- wurtzite aluminum nitride (space group P6_3mc, hexagonal), H_i–N_i pair, charge 0, C1 symmetry, local vibrational mode: the 3rd highest of 4, mainly a stretch of N-N: r2SCAN isotope shift of the harmonic wavenumber (¹⁵N in place of ¹⁴N at the defect's N) -22.6 cm-1, isotope shift of the harmonic wavenumber (¹⁵N in place of ¹⁴N at an N 1.46 Å from the defect's N) -12.2 cm-1
- HfZrO4 (space group Pc), N on O's site, polar orthorhombic phase, Hf and Zr in alternate (001) planes, charge 0, spin 1/2, on the O site with 2 Hf and 1 Zr at a mean 2.11 Å, about C1 symmetry, nucleus: O with 2 Hf at 2.13 to 2.26 Å and 2 Zr at 2.13 to 2.28 Å, 2.84 Å from the atom with the most spin: DD-PBE0 on HSE06 geometries (remark: this charge is never the stable one) isotropic ¹⁷O hyperfine coupling a -6.64 MHz, axial ¹⁷O hyperfine coupling b (A∥ = a + 2b) -3.94 MHz, quadrupole coupling eQVzz/h of ¹⁷O -1.19 MHz, net spin on the atom (in its Voronoi cell) 0.023 electrons
- monoclinic HfO2 (space group P21/c), Nb on Hf's site next to a vacancy of O, on the O site with 3 Hf neighbours at a mean 2.08 Å, net spin 1 μB at charge +2 and 0 μB at charge +1: r2SCAN (remark: such values missed their lab check) emission width at 0 K (electron capture at charge +2) 0.45 eV
- siloxane-bridged α-quartz SiO2(0001) with 2.8 HCl/nm² adsorbed on the bare surface, 1.44 nm² cell: r2SCAN+rVV10 (remark: a rebuilt layer, which a real surface needn't reach) highest occupied level of the slab's upper half (relative to vacuum) -8.32 eV, lowest unoccupied level of the slab's upper half (relative to vacuum) -2.17 eV
- reactant complex of the gas-phase oxidative addition Rh(acac) + HI → RhH(acac)I, triplet; acac: acetylacetonate: r2SCAN-D4//ωB97X-D3(BJ) (remark: not checked against measurements; a ground state's spin is unsure) enthalpy at 298 K relative to the separated reactants -89.5 kJ/mol
- wurtzite cadmium sulfide (space group P6_3mc, hexagonal), point defect C_Cd: HSE06 emission width at 300 K (electron capture at charge +2) 0.38 eV
- palladium silicide (Pd2Si) (space group P-62m, hexagonal), (0001) slab, outer planes as cut: Pd3Si2/Pd3Si/Pd3Si2/Pd3Si at depths of 0.0/1.7/3.5/5.2 Å: rev-vdW-DF2 (remark: not checked against measurements) surface energy (at mid-range chemical potentials) 1.59 J/m², surface energy (Si-poor limit) 1.66 J/m², surface energy (Si-rich limit) 1.52 J/m²
- a-In-Zn-O (cation ratio In:Zn = 1:2), O atom (bonded to 4 Zn; 3.19 Å from the defect) at interstitial H (charge -1; as a hydroxyl; nearest metals Zn at 2.5 Å, Zn at 2.5 Å, Zn at 2.7 Å, In at 2.9 Å and Zn at 3.1 Å): LAK on r2SCAN geometries (remark: such values missed their lab check; a learned potential made the glass; it may ionize in a larger cell; metals trap two of the electrons, and in HSE06 such forms are almost never as stable as charge +1; includes a lasting rearrangement of the glass; the sign means little, as η is near 1) quadrupole coupling C_Q of ¹⁷O 0.99 MHz
- CO on the fluorinated (111) surface of bixbyite In2O3 carrying 3.4 bridging F atoms per nm², coverage 0.56 per nm², intact: r2SCAN+rVV10 (remark: a bond of the surface opens) shortest bond from adsorbate O to surface In 2.29 Å, shortest bond from adsorbate C to surface In 2.20 Å, shortest bond from adsorbate C to surface O 1.30 Å, largest change in C-O bond length on adsorption 0.117 Å
- Zn(C2H5)F adsorbate on W(110): rev-vdW-DF2 (remark: an adsorbate has partly split) zero-point energy change on adsorption -0.01 eV, net Bader charge on the adsorbate -0.51 e, work function change on adsorption (one adsorbate per 1.14 nm²) -0.04 eV, highest harmonic wavenumber of the adsorbate 2998 cm-1
- Si-O scission by HF with H3PO4 (aqueous, SiO2 modeled as the cluster Si(OH)2F-OSi(OH)3), 3 further explicit waters, etchant at 1 mol/L, its parts already together, associative path: LC-ωPBE-D3(BJ)/SMD//B3LYP-D4 (remark: this method missed its lab check; in ωB97M-V/SMD it lies below a neighboring minimum, so is no barrier from that side) Gibbs energy of the third transition state relative to the separated reactants (Si-O breaks, 25 °C) 44.1 kJ/mol
- O vacancy near the interface of SiO2 on Si3N4, 0.4 Å into the amorphous SiO2 from interface 1, at a site bonded to 2 Si: TASK (remark: one site in one model; the carrier is trapped on other atoms nearby; the same calculation in HSE06 missed its lab check) transition level above valence band of amorphous Si3N4 (0/-1) 2.80 eV, transition level above valence band of amorphous Si3N4 (-1/-2) 3.39 eV
- the reactant complex of the gas-phase oxidative addition Pt(CH3)2(CO) + HCl → PtH(CH3)2Cl(CO), singlet: ωB97M-V//ωB97X-D3(BJ) (remark: not checked against measurements) enthalpy at 298 K relative to the separated reactants -43.5 kJ/mol
- an In dangling bond (backed by two P and one O) near the interface of Al2O3 on In-terminated InP(001), 0.4 Å into the InP from interface 2, the lower cation-terminated (001) face of InP against Al2O3, total charge 0, reaction: In• + H2 → In-H + H: RPBE (remark: one path at one site in one model; the released atom ends up bonded, not free; may include a change elsewhere in the stack; not checked against measurements) reaction energy from separated reactants to separated products 2.18 eV
- pentatitanium trisilicide (Ti5Si3) (space group P6_3/mcm, hexagonal), point defect Co_Si: optB86b-vdW on r2SCAN geometries magnetic moment of Co 0.0 μB
- decomposition of Al(CH3CH(CH2)CH3)2Br* to Al(CH3CH(CH2)CH3)Br* and CH3CH(CH2)CH3* on the Al/Sc-terminated (111) surface of Al3Sc: harmonic transition-state theory on RPBE//rev-vdW-DF2 log10 of the forward rate constant in s⁻¹ (200 °C) 5.2, log10 of the forward rate constant in s⁻¹ (300 °C) 6.4, log10 of the forward rate constant in s⁻¹ (400 °C) 7.3, log10 of the backward rate constant in s⁻¹ (300 °C, per site at unit coverages) 5.7, log10 of the reaction probability per collision from the gas (300 °C) -10.2